First-principles data

We ran LDA on C1 Ge4 [Imma] and found that its heat of formation is 0.65 eV per atom.
When Co1 Mn1 P1 [Pnma] is calculated with PBE, the maximum site-projected spin moment is 2.740 μB.
We ran PBEsol on Ag1 Al3 Cu1 [P2/m] (+1% [100] uniaxial strain, lateral dimensions fixed) and found that its density of states within about 0.2 eV of the Fermi energy is 0.274 states/eV per atom, its energy relative to the unstrained structure is 0.841 meV atom⁻¹ and its σ (uniaxial, tension positive) is 1.583 GPa.
When a sheet of ZnSnBr6 (+2% biaxial strain in its plane) is calculated with r2SCAN, the E_vac − E_VBM is 7.52 eV.
We ran PBE on H2 Sr1 [Fm-3m] and found that its ε(0) is 9.6.
We ran PBE0 on Br6 K5 Rb1 [C2/m] and found that its computed direct gap E_g,dir is 6.382 eV.
When Hf1 O2 [P42/nmc] ((001) plane strained biaxially by -1%) is calculated with PBEsol, the computed direct gap E_g,dir is 4.688 eV. Experiment gives unstrained Hf1 O2 (phase not stated) a smallest direct gap of 5.9 eV.
We ran HSE06@PBE on a sheet of Bi3SbTe6 (+2% uniaxial strain along a shortest lattice vector) and found that its E_vac − E_VBM is 5.56 eV.
When ε-Ag3Sn ((010) plane strained biaxially by +3%) is calculated with PBEsol, the longest Sn bond length in the first coordination shell is 3.043 Å and the strain along the (010) plane normal is -2.509 %.
We ran MACE-MPA-0 (machine-learned potential) on CsCl-type LuHg [Pm-3m] and found that its compression modulus is 71 GPa.
When Mg1 O4 Se1 [Cmcm] ((001) plane strained biaxially by +3%) is calculated with PET-MAD-S 1.6 (machine-learned potential), the energy relative to the unstrained structure is 12.95 meV atom⁻¹ and the mean in-plane stress σ_∥ (positive = tensile) is 5.508 GPa.
We ran PET-MAD-S 1.6 (machine-learned potential) on Al3 As1 P1 Sb1 [P3m1] (under 2 GPa pressure) (remark: without LO-TO splitting) and found that its ω_max(Γ) is 429 cm^-1.